{"formula": "cubic molybdenum", "sg": "Im-3m, cubic", "case": "Mg-O pair (Mg on Mo's site and interstitial O), supercell with 108 lattice sites", "xc": "RPBE on rescaled r²SCAN geometries", "remark": "not checked against measurements; the interaction reaches far, so further shells and periodic images may matter; only an order of magnitude, with no vibrational entropy", "log10 of the equilibrium pairing constant (the pairs' concentration over the product of the lone atoms', all per host atom, in dilute solution at 100 °C)": 15.5, "log10 of the equilibrium pairing constant (the pairs' concentration over the product of the lone atoms', all per host atom, in dilute solution at 400 °C)": 8.7}
{"formula": "Ir", "sg": "Fm-3m", "case": "Mn-C pair (Mn on Ir's site and interstitial C), 108-site supercell", "xc": "r2SCAN", "remark": "not checked against measurements; the functionals find different magnetic states; only an order of magnitude, with no vibrational entropy", "log10 of the equilibrium pairing constant (the pairs' concentration over the product of the lone atoms', all per host atom, in dilute solution at 100 °C)": 5.0, "log10 of the equilibrium pairing constant (the pairs' concentration over the product of the lone atoms', all per host atom, in dilute solution at 400 °C)": 3.2}
{"formula": "cubic elemental rhodium", "sg": "Fm-3m, cubic", "case": "Cu-O pair (Cu on Rh's site and interstitial O), supercell with 108 lattice sites", "xc": "r2SCAN", "remark": "not checked against measurements; only an order of magnitude, with no vibrational entropy", "log10 of the equilibrium pairing constant (the pairs' concentration over the product of the lone atoms', all per host atom, in dilute solution at 100 °C)": 5.2, "log10 of the equilibrium pairing constant (the pairs' concentration over the product of the lone atoms', all per host atom, in dilute solution at 400 °C)": 3.2}